Calculations on intermetallic RhSn (R$\bar{3}$m, No. 166) with BEEF-vdW yield a DOS within ~0.2 eV of E$_F$ of 0.475 states/eV per atom, a mean magnitude of the group velocity on the Fermi surface of 6.888 10⁵ m/s and an E − E(P213) of 173.8 meV atom⁻¹.